Simulation summary

[r²SCAN+rVV10] monoclinic LaCa2Br6 (P21/m, #11): energy of formation = -2.20 eV per atom
[PBE] trigonal LuPbKF6 (P31c, #159): energy of formation = -3.17 eV per atom